| Compound | System | Theory | Remark | Stable charge q between the valence and conduction band edges of a-In3GaZn2O8 [e] |
|---|---|---|---|---|
| In on Al's site near the interface of amorphous Al2O3 on amorphous In3GaZn2O8 | 5.3 Å into the amorphous Al2O3 from interface 1, at a site bonded to 5 O | hybrid DFT (HSE06) | one site in one model; shallow levels aren't counted | 0.00 |